Calculated properties

HSE06 gives a Bi_{Si} center in β-silicon nitride (overall spin moment 1 μB when the defect charge is 0, 0 μB when it is -1, metastable arrangement when it is -1) (remark: one charge is never the lowest (negative U); such values missed their lab check) a ΔE_rel at q = 0, initial geometry q = -1 of 0.96 eV, a S_HR in charge state 0, from the geometry of charge state -1 of 49, a 1D effective phonon energy ħΩ, charge 0, 0/-1 CCD of 16 meV, a ΔE_rel at q = -1, initial geometry q = 0 of 0.88 eV, a S_HR in charge state -1, from the geometry of charge state 0 of 36 and a 1D effective phonon energy ħΩ, charge -1, 0/-1 CCD of 20 meV.
TASK on r2SCAN geometries gives Ge (Fd-3m) with N on 3.12% of the Ge sites (1.4×10²¹ cm⁻³) (periodic array of neutral dopants, at the undoped r2SCAN lattice, no spin-orbit coupling, conduction band edge taken at L) (remark: not checked against measurements; the conduction band edge is ill-defined) an energy shift on doping of the lowest component of the split conduction band minimum of -1.074 eV, a spectral weight of the lowest sublevel of the split CBM of 17 %, an energy of the second-lowest split conduction-band-edge level in the doped crystal relative to the undoped edge of -0.130 eV, a spectral weight of the second-lowest CBM-derived level of 65 %, a ΔE on doping (3rd-lowest sublevel of the split CB edge) of 0.851 eV and a spectral weight of the third-lowest level into which the conduction band edge splits of 8 %.